crystal & symmetry & system & theory & remark & result \\
\hline
amorphous hydrogenated silicon carbide (a-SiC:H) containing 42 at.% hydrogen (Si40C44H60 model) & - & reaction Si-Si + HCl → Si-Cl + H-Si of one molecule with one Si-Si bond, lowest identified by screening such bonds & PBE0-D3(BJ) on r2SCAN+rVV10 geometries & the same calculation in r2SCAN+rVV10 missed its lab check on reaction energies; the glass is a bond-switching model & net reaction energy E_rxn (reference: molecule in vacuum and empty glass matrix, negative values favorable) -1.00 eV \\
amorphous In-Ga-Zn-O (In:Ga:Zn = 1:3:2) & - & O atom (neighbours Ga at 1.82 Å (which has 4 O), Ga at 1.86 Å (5 O), In at 2.25 Å (6 O)), quenched structure 1, no defects, broadening of 1 eV, energy axis shifted so the ZnO peak matches experiment & r2SCAN with a full core hole & not checked against measurements; a learned potential made the glass & cross section at the 1st of 5 maxima in the O K-edge NEXAFS spectrum 1.01 Mb; peak absorption cross section at the oxygen K edge (2nd peak out of 5) 1.08 Mb; O K-edge absorption cross section at the 3rd of 5 peaks 0.84 Mb; O K-edge XAS peak cross-section (peak 4 of 5) 0.59 Mb; O K-edge XAS peak cross-section (peak 5 of 5) 0.36 Mb \\
gas-phase reaction Sn(NEt2)4 + NH3 → Sn(NH2)(NEt2)3 + HNEt2 & - & - & transition-state theory on r2SCAN-D4//PBE0-D3(BJ) & not checked against measurements; the barrier from the reactants' complex may be much higher & decadic logarithm of the rate per molecule (s⁻¹) at T = 200 °C with 100 Pa of the co-reactant -1.1; decadic logarithm of the rate per molecule (s⁻¹) at T = 300 °C with 100 Pa of the co-reactant -0.6; decadic logarithm of the rate per molecule (s⁻¹) at T = 400 °C with 100 Pa of the co-reactant -0.2 \\
β-Si3N4(0001) with 6.0 F and 6.0 NH per nm² & - & band of the antisymmetric Si-N stretch of NH bonded to two Si (mixed with the bend of NH bonded to two Si; motion of the slab's own bonds; 9 modes per cell), slab model with a cell area of 1.5 nm² & GGA-PBEsol & not checked against measurements; rough, from few k-points & sum of the two in-plane components of the infrared intensity per cell 3000 km/mol \\
SiH3OCH3 adsorbed on Si-terminated NbSi2(10-12) & - & - & RPBE//rev-vdW-DF2 & the same calculation in rev-vdW-DF2 missed its lab check; some starts fell apart, so it may be short-lived & adsorption energy ΔE_ads (exothermic negative) -0.26 eV; E_f (vs. CH4(g), H2O(g), SiH4(g), H2(g)) 0.52 eV \\
CH2NH2 adsorbed on the NiSi (010) facet terminated by nickel and silicon (b axis shortest, c axis longest) & - & - & rev-vdW-DF2 & - & d(C_ads–Si_surf), shortest 1.95 Å; d(N_ads–Si_surf), shortest 1.98 Å; C–H bond length in the adsorbate 1.10 Å; C–N bond length in the adsorbate 1.50 Å; largest N-H bond length inside the adsorbate 1.04 Å \\
TaN (tantalum(III) nitride) & P-6m2 & vacancy-mediated migration of Mo, substitutional on the Ta site, paired with V_Ta & optB86b-vdW on r2SCAN geometries & not checked against measurements; activation energies built on it missed their lab check & Em in the (001) plane 3.62 eV; upper bound on the barrier to 3D long-range migration, Em 3.80 eV; peak energy of the highest impurity–vacancy exchange step, measured from the most strongly bound impurity–vacancy pair 3.62 eV \\
ScAl2 & Fd-3m & off-center substitutional C at the Al site & LAK + defect scattering theory & not checked against measurements & residual resistivity per atomic percent in the dilute limit 24.0 μΩ cm per at.% \\